First-principles data

formula & space group & system & functional & remark & result \\
\hline
In5RbS8 & C2/m, monoclinic & Ba_Rb & r2SCAN with HSE06 band edges & - & (0/+) donor level above the valence band 2.33 eV; (0/+) donor level below the conduction band 0.01 eV \\
YCuTeS & P21/c & Y on Cu's site & HSE06 & further charges may be stable & (+/2+) double donor level above the valence band 1.10 eV; (+/2+) double donor level below the conduction band 0.04 eV; (0/+) donor level above the valence band 1.13 eV; (0/+) donor level below the conduction band 0.00 eV \\
half-Heusler SnAuSc & - & In_Sn & r2SCAN with HSE06 band edges & Its formation energy is below zero at every Fermi level, so either the crystal takes up this defect in bulk, or a competing phase that would limit it isn't listed & (-/0) acceptor level above the valence band 0.03 eV; (-/0) acceptor level below the conduction band 0.28 eV \\
Be2GeSiAs4 & I-4, tetragonal & P_Si & r2SCAN with HSE06 band edges & - & (0/+) donor level above the valence band 1.22 eV; (0/+) donor level below the conduction band 0.03 eV \\